Crystal  Space group  Case  Theory  Remark  Electron effective mass m* [mₑ]
cadmium lead selenide CdPbSe2  P-4m2, #115  -  DFT (PBE)  -  0.31
HfTiO4  R-3m  -  DFT (PBEsol)  -  0.96
yttrium oxide Y2O3  Ia-3, #206  using the In2O3 cell parameters  DFT (PBEsol)  -  0.57
scandium gallium oxide ScGaO3  R32, #155  using the ScAlO3 cell parameters  r2SCAN meta-GGA  -  0.58
ordered Cd0.5Hg0.25Zn0.25S  P3m1, #156  -1.6% (0001) biaxial strain  PBE+D3(BJ)  -  0.09
ordered Cd0.5Zn0.5S  P3m1, #156  +4.5% (11-20) biaxial strain  PBEsol+D3  -  0.12
ordered In0.5Ga0.5S0.5Se0.5  -  isolated sheet, in-plane ε_xx = ε_yy = +0.5%  r2SCAN meta-GGA  -  0.22
t-Se  -  -  r2SCAN meta-GGA  -  0.29
ordered Hf0.25Zr0.25Ti0.5O2  C2/m, #12  +0.5% (100) biaxial strain  LAK  -  1.02
ordered Ga0.5Al0.5As0.5Sb0.5  P3m1, #156  -2% (0001) biaxial strain  SCAN  -  0.30
Ca2Mg4AsBi3  Cm, #8  +1.2% uniaxial strain parallel to [001]  SCAN  -  0.06
α-Zn3P2  P4_2/nmc, #137  -  DFT (PBEsol)  doubtful: the gap is so narrow that the bands may be inverted  0.15